Simulation summary

- β-Si3N4(0001) with 6.0 OH and 6.0 NH per nm², carrying the product of O-H* + Ru(tmm)(CO)3 → O-Ru(CO)3(tmm·H)*, reaction Ru(CO)3(tmm·H)* + H2 → Ru(CO)2(tmm·H)(H2)* + CO, supercell area of 1.50 nm²: rev-vdW-DF2//r²SCAN+rVV10 (remark: not checked against measurements; a lower path may exist; the ligand could probably leave far faster unaided; the slab has a lower form) activation barrier (from the adsorbed state) 1.16 eV, transition-state energy (relative to the separated reactants) 1.09 eV
- Si(100)-(2×1), with one H on each dimer atom, reaction Si-H* + AsH3 → Si-AsH2* + H2, 1.18 nm² cell, gas at 10 Pa: transition-state theory on optB88-vdW//r²SCAN+rVV10 (remark: r2SCAN+rVV10 missed its lab check on sticking probabilities; with estimated vibrations) log10 of the net rate per site in s⁻¹, ignoring competing reactions (150 °C) -18.6, log10 of the net rate per site in s⁻¹, ignoring competing reactions (250 °C) -14.7, log10 of the net rate per site in s⁻¹, ignoring competing reactions (350 °C) -12.1, log10 of the net rate per site in s⁻¹, ignoring competing reactions (450 °C) -10.1
- α-aluminum oxide (space group R-3c, rhombohedral), aluminum-site tin (SnAl), lowest-energy configuration for each charge state: HSE06 (remark: not checked against measurements) lowest principal value of the elastic dipole (positive if it expands the crystal) (charge +1, Fermi level at the valence band top) 12.4 eV, middle principal value of the elastic dipole (positive if it expands the crystal) (charge +1, Fermi level at the valence band top) 12.4 eV, highest principal value of the elastic dipole (positive if it expands the crystal) (charge +1, Fermi level at the valence band top) 18.3 eV
- aqueous conversion of [Ti(NH3)(OH)4] (trigonal bipyramidal, singlet) to [Ti(NH3)(OH)4(H2O)] (octahedral, singlet), water gained or lost referenced to the liquid: PBE0-D3(BJ)/SMD//B3LYP-D4 with no outer waters (remark: not checked against measurements) standard Gibbs energy change at 25 °C 14.9 kJ/mol
- one Sb atom on suspended single-layer 1H-MoS2 with a vacancy cluster of one Mo plus its six nearest-neighbour S atoms: r²SCAN+rVV10 (remark: this method missed its lab check; the empty opening is metastable) binding energy (at its deepest site, against the free atom, positive if bound) 6.92 eV, energy relative to bulk Sb (at its deepest site) -4.13 eV, energy relative to an adatom on the pristine sheet (at its deepest site) -6.64 eV
- gas-phase dissociative electron attachment e⁻ + CH2C≡CH → CH2C⁻ + CH, parent molecule: propargyl radical: PBE0-D3(BJ)//ωB97X-D3(BJ) (remark: not checked against measurements) thermochemical threshold energy at 0 K 6.48 eV
- one ruthenium adatom on a 1×1 commensurate tungsten overlayer two atomic layers thick on Mo(110): r²SCAN+rVV10 (remark: the added element's arrangement is assumed) distance to the nearest W atom (at its lowest site) 2.40 Å, height above the clean surface's outermost atom (at its lowest site) 1.81 Å, Bader charge (at its lowest site) -0.63 e, magnitude of its Hirshfeld spin moment (at its lowest site) 0.00 μB
- protolytic ligand substitution of Al(CH3)3(g) with CH3CH(CH3)OH(g) that produces Al(CH3CH(CH3)O)(CH3)2(g) and releases CH4(g): CCSD(T)//ωB97X-D3(BJ) reaction enthalpy at 298 K -149.2 kJ/mol
- bare W(110), surface W atom (bonded to 10 W, and to 2 O and Mo of the adsorbate; 0.1 Å above the adsorbate-free surface's top heavy atom) beside intact adsorbed MoO2Cl2, coverage 0.88 per nm²: RPBE ΔSCF on r²SCAN+rVV10 geometries (remark: its lab check passed, but had no case like this; partly dissociated, with a bond stretched by over 18%; at best metastable, as a reacted form is lower) core-level W 4f7/2 binding energy (from the Fermi level, calibrated to one measured line) 31.61 eV, core-level W 4f7/2 binding-energy shift (relative to the substrate's own line) 0.22 eV
- isolated Xe⁰–Os⁰ atom pair, lowest-lying state found, central collision (b = 0), energy in the centre-of-mass frame: scalar-relativistic PBE0 (remark: not checked against measurements) distance of closest approach (at 300 eV) 1.021 Å, distance of closest approach (at 1000 eV) 0.763 Å, distance of closest approach (at 3000 eV) 0.562 Å
- amorphous InGaZnO4 surface at a coverage of 6.9 OH per nm², C atom (in C11H24N3Zr; bonded to 3 H and N; one of 6 alike) of reacted ZrCp(NMe2)3 (turned into C11H24N3Zr (with H from the slab, on Ga and O)), surface coverage 0.86 nm⁻²: r²SCAN ΔSCF on r²SCAN+rVV10 geometries (remark: not checked against measurements; one small patch, and a learned potential made the glass; the surface is metastable, as it has a lower form; other products may be lower) core-level C 1s binding-energy shift (relative to C bonded to 3 H and N in gaseous ZrCp(NMe2)3) 0.38 eV, initial-state part of the C 1s shift (relative to C bonded to 3 H and N in gaseous ZrCp(NMe2)3) 1.19 eV, final-state (screening) part of the C 1s shift (relative to C bonded to 3 H and N in gaseous ZrCp(NMe2)3) -0.81 eV
- [Hf(H2PO2)(OH)3(H2O)2](aq), octahedral, singlet, ligand bound by 1 O; ligand, in any protonation state: hypophosphite: B3LYP-D4/C-PCM with 12 explicit outer waters mean bond length from Hf to the ligand's O 2.147 Å, mean bond length from Hf to hydroxide 2.026 Å, mean bond length from Hf to water 2.286 Å, number of hydrogen bonds donated to the outer waters 5, number of hydrogen bonds accepted from the outer waters 6